DFT results

According to optB88-vdW, LaPdGaSn [R3m, rhombohedral] (at the lattice parameters of LaPdGaAl) has a theoretical E_gap of 0.0 eV.
According to r2SCAN, IrBiS [P2_13, cubic] has a theoretical E_gap of 1.0 eV.
According to HSE06, Ca2Au [Cmce] (+0.5% uniaxial strain along [100]) has a theoretical E_gap of 0.0 eV.
According to PBEsol, NbNi [P4/nmm, tetragonal] has a theoretical E_gap of 0.0 eV.
According to AM05, BaSrTiTe2Se2 [P2_1, monoclinic] has a theoretical E_gap of 1.5 eV.
According to HSE06, Ba2SrCaC4O12 [Pm, monoclinic] has a theoretical E_gap of 6.5 eV.
According to PBEsol, CrPdNi4 [F-43m, cubic] (remark: not the ground state) has a theoretical E_gap of 0.0 eV.
At the HSE06 level, La2CoIrGe2 [P-4m2] shows a theoretical E_gap of 0.0 eV.